Calculations on the reactant complex of the gas-phase abstraction Pt(acac)2 + O → Pt(CH3C(O)CHC(CH2)O)(acac) + OH (triplet; acac: acetylacetonate) with PBE0-D3(BJ)//ωB97X-D3(BJ) (remark: not checked against measurements) yield a relative enthalpy at 298 K (vs. separated reactants) of -27.2 kJ mol⁻¹.

Calculations on the reaction CH3C* → CH2C* + H* on Al-terminated Ni2Al3(10-11) with optB88-vdW//rev-vdW-DF2 (remark: the same calculation in rev-vdW-DF2 missed its lab check) yield an activation energy from the adsorbed reactant of 1.27 eV.

Calculations on a Ga atom (with a share of the trapped electrons; neighbours O at 1.89, 1.92 and 2.08 Å; nearest metal Ga at 2.54 Å; 1.28 Å from the defect) at an O vacancy with one H 2.9 Å away (charge -1; as H on metal; the missing O was bonded to 3 Ga; the metals nearest to the vacant site are Ga at 1.3 Å, Ga at 1.6 Å, Ga at 2.6 Å, Ga at 3.5 Å and Ga at 3.5 Å) in amorphous form of Ga2O3 with r2SCAN meta-GGA (remark: not checked against measurements; a learned potential made the glass; metals trap two of the electrons; without the cell's charged background, about 0.2 eV higher per unit of positive charge; with the core hole its sign may differ) yield an initial-state ΔBE(Ga 1s) vs. the Ga mean in the defect-free film of 0.01 eV and a Ga 1s binding energy shift in the initial-state approximation, relative to the same atom without the defect of -0.35 eV.

Calculations on Sr on Hf's site next to interstitial H in HfZrO4 [Pc] (polar orthorhombic phase, Hf and Zr in alternate (001) planes, charge -3) with r2SCAN meta-GGA (remark: such values missed their lab check) yield an O 1s binding energy shift relative to defect-free bulk in the initial-state approximation (single atom 2.0 Å from the defect centre) of -0.62 eV, an O 1s binding energy shift relative to defect-free bulk in the initial-state approximation (single atom 2.2 Å from the defect centre) of -0.78 eV, an initial-state ΔEB(O 1s), defective minus perfect crystal, for a single atom 2.5 Å from the defect centre (lower signed value of 2 site types there) of -0.78 eV, an initial-state chemical shift of the oxygen 1s binding energy, referenced to the perfect lattice, for the atom with the higher value of 2 distinct kinds lying 2.5 Å from the centre of the defect of -0.18 eV, an O 1s binding energy shift relative to defect-free bulk in the initial-state approximation (single atom 2.9 Å from the defect centre) of -0.79 eV and an O 1s binding energy shift relative to defect-free bulk in the initial-state approximation (single atom 3.1 Å from the defect centre) of -0.27 eV.

With a collision-limit estimate on PBE0-D3(BJ), we obtain for the gas-phase reaction Ta(GeH3)Cl4 → TaCl4 + GeH3 (remark: not checked against measurements) a log10 of the upper limit to the high-pressure-limit rate constant (s⁻¹) at 200 °C of -1.1 and a log10 of the upper limit to the high-pressure-limit rate constant (s⁻¹) at 300 °C of 2.2.

With DFT (PBEsol), we obtain for the band of the Si-Ge stretch of GeH3 bonded to Si (mixed with the motion of the slab's own bonds; one mode per cell) at the reacting site after the step GeH4(g) → GeH3* + H* (at the two atoms of one dimer (bare Si and bare Sn)) on clean (2 × 1) Si(001) surface (2.4 nm² cell) (remark: the product may have lower forms; less sure, as it couples to atoms that were held) a band position (harmonic approximation) of 395 1/cm.

With PW6B95-D3(BJ)//ωB97X-D3(BJ), we obtain for the pre-reactive complex for the protonolysis reaction RuF5 + CH3OH → Ru(CH3O)F4 + HF in the gas phase (quartet) (remark: not checked against measurements) a relative enthalpy at 298 K (vs. separated reactants) of -157.5 kJ mol⁻¹.

Calculations on the germanium-carbon pair (Ge_Al–C_N) in wurtzite AlN [P6_3mc, hexagonal] (charge +1, spin 1/2, about Cs symmetry, nucleus: Al with 4 N at 1.88 to 1.93 Å, 4.81 Å from the atom with the most spin) with r²SCAN on HSE06 geometries (remark: the isotropic part lacks core polarization) yield an a_iso(²⁷Al) of 3.71 MHz and a ²⁷Al dipolar hyperfine coupling b (A∥ = a_iso + 2b) of 1.43 MHz.

With r²SCAN+rVV10, we obtain for a C atom (bonded to 2 H and O, and to O of the surface) of intact adsorbed HCHO on hydroxylated monoclinic HfO2(-111) surface (2.3 terminal OH/nm², 2.3 bridging OH/nm²) (coverage 0.76 per nm²) (remark: a bond of the surface opens) a bond length d(C-H) of 1.10 Å, a bond length d(C-O) of 1.36 Å, a r(C_ads–O_surf) of 1.45 Å and a height z (z = 0 at the top heavy atom of the adsorbate-free surface) of 0.4 Å.

Calculations on the hydrogen-fluorine pair (H_i–F_O) in α-quartz SiO2 [P3_221, trigonal] (net spin 1 μB at charge +1 and 0 μB at charge 0) with HSE06 hybrid DFT (remark: one charge is never the lowest (negative U); such energies were too low in their lab check) yield a vertical photoluminescence energy for electron capture at charge +1 of 2.63 eV and a vertical optical transition energy for hole ionization at q = +1 of 5.19 eV.

With RPBE + harmonic transition-state theory on rescaled rev-vdW-DF2 geometries and vibrations, we obtain for inward transport of atomic chlorine at the IrSi (011) facet terminated by silicon (axes b < a < c, 1.3 Cl atoms/nm², from its most stable site on the surface to that up to 2.15 Å deep) (remark: not checked against measurements; a whole plane shifted sideways, so it may depend on the slab's size; the saddle leads to a state with a displaced host atom) a log10 k (k in s⁻¹) at 200 °C of -63.7, a log10 k (k in s⁻¹) at 300 °C of -50.5 and a log10 k (k in s⁻¹) at 400 °C of -41.2.

With r²SCAN molecular dynamics, we obtain for the recoil ejection of Ge from the surface of clean Si0.5Ge0.5(100)-p(2×2) surface with buckled dimers (kick along the outward normal to the Ge atom, which has 3 Ge-Si bonds to the surface and lies 0.05 Å below the highest atom, 1.22 nm² cell at 0 K, one trajectory after a recoil of 8.459 eV) a peak retarding force on the recoiling germanium atom of 3.41 eV/Å, a germanium height increase Δh at peak force of 1.12 Å, a zenith angle of the direction of travel as the ejected Ge clears the surface of 38 degrees, a lateral translational energy of Ge upon detachment from the surface of 0.46 eV, a total kinetic energy of the slab atoms at the moment the Ge comes clear of 0.59 eV and a max atomic displacement (slab atoms, at the time of Ge escape) of 1.13 Å.

With RPBE on rescaled r²SCAN geometries, we obtain for boron trapped by the vanadium vacancy in VC [Fm-3m, cubic] (B next to 4 C, host C displaced off the lattice sites, including the vacancy's formation, B taken from B2H6 with release of H2, removed V referred to the pure element) (remark: not checked against measurements; run without spin, though r2SCAN would give the crystal moments) a solution energy without ZPE correction of 3.21 eV and an energy of dissolution (r2SCAN ZPVE included) of 2.90 eV.

With r²SCAN+rVV10, we obtain for the etch step *NH + HF(g) → F (on 1 Ti) + *NH-H (HF splitting its H-F bond) on TiN(111), with a full layer of NH in the places of the next N (0.93 nm² cell) (remark: a surface atom is also pulled from its site) an equilibrium length of the newly formed N-H bond in the optimized product structure of 1.02 Å.

Calculations on a Zn atom (bonded to 2 C, and to N and 2 Ta of the surface) of intact adsorbed ZnEt2 on adsorbate-free cubic-phase TaN(100) with structural distortion (coverage 0.65 per nm²) with r²SCAN ΔSCF on r²SCAN+rVV10 geometries (remark: not checked against measurements; the thin slab distorts; the surface is metastable, as it has a lower form; the slab is probably too thin, so it may be 0.4 eV off) yield a work-function-corrected Zn 2p3/2 core-level shift relative to Zn bonded to 2 C in gaseous ZnEt2 (adsorbate-free surface Φ added) of -2.69 eV, an initial-state part of the Zn 2p3/2 shift (relative to Zn bonded to 2 C in gaseous ZnEt2, after adding the adsorbate-free surface's work function) of 0.10 eV and a final-state (screening) part of the Zn 2p3/2 shift (relative to Zn bonded to 2 C in gaseous ZnEt2, after adding the adsorbate-free surface's work function) of -2.79 eV.

Calculations on gallium diffusion along the Σ11 (113)[1-10] symmetric tilt grain boundary in face-centered cubic iridium with r2SCAN meta-GGA (remark: this method missed its lab check) yield an energy barrier for migration along [1-10] of the pair formed by Ga on an Ir site and an Ir vacancy of 1.46 eV and an energy barrier for migration along [33-2] of the pair formed by Ga on an Ir site and an Ir vacancy of 2.54 eV.

Calculations on a Ga atom (bonded to 4 O; 3.86 Å from the defect) at interstitial H (charge +1; as a hydroxyl; nearest metals Zn at 2.5 Å, Zn at 2.5 Å, Ga at 2.5 Å, In at 2.7 Å and In at 3.2 Å) in a-In–Ga–Zn–O with cation ratio In:Ga:Zn = 2:1:2 with HSE06 on r²SCAN geometries (remark: such values missed their lab check; a learned potential made the glass) yield a quadrupole interaction constant C_Q of the ⁷¹Ga nucleus of 9.7 MHz.

Calculations on iron substituting for lanthanum in A-type La2O3 (charge +1, spin 3, about Cs symmetry, nucleus: La with 7 O at 2.32 to 2.73 Å, 3.38 Å from the atom with the most spin, mean of 2 alike) with HSE06 hybrid DFT (remark: hardly checked against measurements for such a metal; the isotropic part lacks core polarization) yield an isotropic HFCC for lanthanum-139 of 4.25 MHz and an axial component T of the ¹³⁹La A-tensor (A∥ = a_iso + 2T) of 0.63 MHz.

Calculations on a Hf atom (in Cl2Hf; bonded to 2 Cl, and to 4 O of the surface) of the adsorbed product of the step O-H* + O-HfCl3* → (O)2HfCl2* + HCl (earlier: HfCl4 binds at O-H and loses Cl as HCl) on hydroxylated (-111) surface of monoclinic ZrO2 with 4.5 bridging OH groups per nm² (coverage 0.75 per nm²) with r²SCAN+rVV10 (remark: the product may have lower forms) yield a smallest bond length d(Hf–Cl) of 2.36 Å, a largest bonded Hf–Cl distance of 2.51 Å, a shortest Hf–O bond length to the surface of 1.98 Å, a longest Hf–O(surf) bond length of 2.31 Å and a height z (z = 0 at the top heavy atom of the adsorbate-free surface) of 1.0 Å.

With HSE06 on r²SCAN geometries, we obtain for an O atom (bonded to 1 Ga and 3 Zn; 2.95 Å from the defect) at an O vacancy holding two H (charge 0; as two H on metals; the missing O was bonded to 2 Ga and 1 Zn; nearest metals Ga at 1.8 Å, Ga at 2.1 Å, Zn at 2.1 Å, Ga at 3.5 Å and Zn at 3.7 Å) in amorphous ternary oxide containing gallium and zinc in a mole ratio of 1 to 1 (remark: such values missed their lab check; a learned potential made the glass) a ¹⁷O NMR quadrupolar coupling parameter C_Q of 3.42 MHz.

With r²SCAN+rVV10, we obtain for antipolar o-HfO2 (Pbca) with 6.25% Y cation substitution compensated by 1.56% vacancies on the O sublattice (clamped to the polar phase's (111) plane at +3% biaxial strain, in its own lowest orientation, one quasi-random Hf30Y2O63 cell) an average Bader charge of Y of 2.26 e, an average Bader charge of Hf of 2.73 e and an average Bader charge of O of -1.37 e.

With RPBE on r²SCAN geometries, we obtain for antimony diffusion by exchange with a vacancy in PtAl2 [Fm-3m, cubic] (on Al's site, paired with a vacancy of Al) (remark: not checked against measurements) a binding energy of the solute–vacancy pair (positive values mean binding) of 0.34 eV.

With LAK ΔSCF on r²SCAN geometries, we obtain for a Ga atom (neighbours O at 1.86, 1.88 and 1.92 Å; H at 1.57 Å; nearest metal Zn at 2.85 Å; 1.57 Å from the defect) at an O vacancy holding two H (charge 0; as two H on metals; the missing O was bonded to 2 Ga and 2 Zn; nearest metals Zn at 1.9 Å, Ga at 2.0 Å, Ga at 2.1 Å, Zn at 2.4 Å and Zn at 3.4 Å) in a-In–Ga–Zn–O with cation ratio In:Ga:Zn = 1:3:2 (remark: not checked against measurements; a learned potential made the glass) a ΔBE(Ga 2p) relative to the Ga mean in the defect-free film of 0.18 eV.

Calculations on the aqueous cleavage of the Ge-Si bond of GeH2-Si on an edge of a ten-atom cage cut from silicon and capped with H, as on a (100) face, with Si elsewhere (a cluster model of SiGe) by water (3 further explicit waters, in pure water, an alternative to the lowest path found, direct path with no adduct) with LC-ωPBE-D3(BJ)/SMD//B3LYP-D4 (remark: this method missed its lab check; ωB97M-V's barriers for Ge and SiGe are far above those from measured etch rates) yield a free energy of activation ΔG_act (25 °C, max. rise from reactants or any prior minimum) of 194.0 kJ mol⁻¹.